Computed values

- AlN, complex of B substituting for Al and Hf substituting for Al (B_Al–Hf_Al), defect charge of +1: r2SCAN (remark: such values missed their lab check) N 1s XPS binding energy shift from the pristine host (initial-state approximation, one atom 3.3 Å away from the defect center) 0.97 eV, N 1s XPS binding energy shift from the pristine host (initial-state approximation, one atom 3.5 Å away from the defect center) 0.73 eV